Simulation summary

formula	space group	system	theory	result
Li3PuO4	I4/mmm	-	GGA-PBEsol	E_form -2.55 eV per atom
TiCoGa2	Cmcm	on the lattice of ZrCoGa2	GGA-PBEsol	θD from elastic constants 359.0 K
Ga2AlAsP2	C2221	-	r²SCAN	min. optical phonon freq. at Γ (imag. as negative) 93.37 1/cm; ε∞ (isotropic average) 9.135; static refractive index n(0) averaged over directions 3.022
FeCo2Sn	P4/mmm	+1.6% biaxial strain in the (001) plane	MACE-MPA-0 (machine-learned potential)	E_strain 3.340 meV per atom; mean in-plane stress (negative in compression) 2.569 GPa